Simulation summary

Calculations on InGaSe2 (space group P-6m2) (on the lattice of InGaS2) with LDA yield a theoretical direct gap Eg,dir of 0.754 eV.

With PBEsol, we obtain for NTiZr (space group Pmn21) a formation energy from the elements of -1.53 eV/atom.